Simulation summary

r2SCAN run on Ta2Be (space group I4/mcm) finished: interband ε2 (0.5 eV) = 56, interband ε2 (0.75 eV) = 34, interband ε2 (1 eV) = 34, interband ε2 (1.25 eV) = 37, interband ε2 (1.5 eV) = 30, interband ε2 (2 eV) = 20
r2SCAN run on BaSrCu4 (space group Immm) finished: interband ε2 (0.5 eV) = 45, interband ε2 (0.75 eV) = 37, interband ε2 (1 eV) = 19, interband ε2 (1.25 eV) = 18, interband ε2 (1.5 eV) = 16, interband ε2 (2 eV) = 12